| compound | symmetry | system | functional | remark | energy of substitution [eV] |
|---|---|---|---|---|---|
| Cu3Au-type VPt<sub>3</sub> | - | zinc incorporated on the platinum sublattice (Zn<sub>Pt</sub>), 1 out of 24 | PET-OMat-S (machine-learned potential) | - | 0.11 |
| ordered In<sub>0.75</sub>Al<sub>0.25</sub>As | Pm | cadmium incorporated on the aluminum sublattice (Cd<sub>Al</sub>) (site 1 of 2), 1 out of 4 | DFT-LDA | doubtful: it includes the strain energy of another functional's geometry | 1.22 |
| Co1 La5 Sn1 | P4/mmm | gold incorporated on the cobalt sublattice (Au<sub>Co</sub>), 1 out of 4 | vdW-DF-C09 | doubtful: it includes the strain energy of another functional's geometry | -1.12 |
| Ni2Ge | P63/mmc | Sb substituting for Ge, 1 in 12 | SCAN | doubtful: it includes the strain energy of another functional's geometry | 0.91 |
| CaPtIn5 | P4/mmm | Ge substituting for In (11-fold site), 1 in 20 | r2SCAN+SOC | doubtful: it includes the strain energy of another functional's geometry | 0.61 |
| Si3 W5 | C2/c | bismuth incorporated on the tungsten sublattice (Bi<sub>W</sub>) (15-fold site), 1 out of 20 | PET-OMAD-S (machine-learned potential) | - | 4.45 |
| Zr2Si | I4/mcm | In substituting for Si, 1 in 8 | DFT (PBEsol) | - | 2.25 |
| Si3 Y1 | I4/mmm | bismuth incorporated on the yttrium sublattice (Bi<sub>Y</sub>) (12-fold site), 1 out of 8 | HSE06 hybrid DFT | doubtful | 4.68 |
| Pd5Se2 | P-1 | I substituting for Se, 1 in 8 | r2SCAN+SOC | doubtful: it includes the strain energy of another functional's geometry | 1.16 |
| Cu4 Mg1 Pt1 | F-43m | indium incorporated on the magnesium sublattice (In<sub>Mg</sub>), 1 out of 4 | HSE06 hybrid DFT | doubtful | 0.54 |
| As4 Ba3 Mg2 | C2/m | strontium incorporated on the barium sublattice (Sr<sub>Ba</sub>) (6-fold site), 1 out of 12 | HSE06 hybrid DFT | doubtful: it includes the strain energy of another functional's geometry | 0.04 |
| NiZnAs | F-43m | Ag substituting for Ni, 1 in 8 | DFT-LDA | doubtful: it includes the strain energy of another functional's geometry | 1.19 |
| Al1 Ga5 N6 | Pmm2 | mercury incorporated on the gallium sublattice (Hg<sub>Ga</sub>) (site 1 of 3), 1 out of 20 | HSE06 hybrid DFT | - | 5.96 |
| Cd2GeAs4 | Pnma | Ga substituting for Ge, 1 in 4 | PBEsol+D3 | doubtful: it includes the strain energy of another functional's geometry | -0.18 |
| TaCr2 | Fd-3m | Mo substituting for Cr, 1 in 16 | r2SCAN meta-GGA | - | 0.16 |
| ordered CaPd<sub>2</sub>Sn<sub>0.5</sub>Ge<sub>1.5</sub> | P-4m2 | arsenic incorporated on the germanium sublattice (As<sub>Ge</sub>) (4-fold site), 1 out of 12 | HSE06 hybrid DFT | - | -0.16 |